Crystal, Space group, Functional, λ_ep (r2SCAN)
Pd2In3, P-3m1, linear response in r2SCAN, 0.24